DFT results

V2Pd3S8 (space group P-3m1, trigonal) / PET-OMat-S+D3(BJ) (machine-learned potential) / formation energy -0.6 eV per atom
Co3NbGe2 (space group P4/mmm, tetragonal) / LDA (remark: doubtful: it includes the strain energy of another functional's geometry) / formation energy -0.2 eV per atom
InAg2AsS4 (space group I-4, tetragonal) / PBEsol / formation energy -0.2 eV per atom
AlCdCuSe3 (space group Cm, monoclinic) / AM05 / formation energy -0.5 eV per atom
Hg2CdS2Se (space group Cmc21, orthorhombic) / LDA (remark: doubtful: it includes the strain energy of another functional's geometry) / formation energy -0.4 eV per atom
CuAg3F8 (space group R-3m, rhombohedral) / N12 / formation energy -1.3 eV per atom
ScSiIO6 (space group P312) / MS-B86bl / formation energy -1.5 eV per atom
C6H3I2NO3 (space group P-1, triclinic) / SevenNet-l3i5 (machine-learned potential) (remark: doubtful: it includes the strain energy of another functional's geometry) / formation energy -0.1 eV per atom